Calculated properties

Formula, Symmetry, Case, Theory, Remark, Result
one Na atom on free-standing pristine monolayer 1T-HfS2, -, "where it lands, in a periodic sheet of 48 atoms", r2SCAN+rVV10, the spin state depends on the k-mesh, energy of the highest occupied state referenced to the atom-side vacuum level -4.30 eV; E_LUMO vs. vacuum level on the side with the atom -4.23 eV
Mo, Im-3m, Ir on Mo's site at the top of the slip by 1/2[1-11] on (110), PBEsol on r2SCAN geometries, not checked against measurements, "E_seg at the site nearest the fault plane, negative for binding -0.766 eV"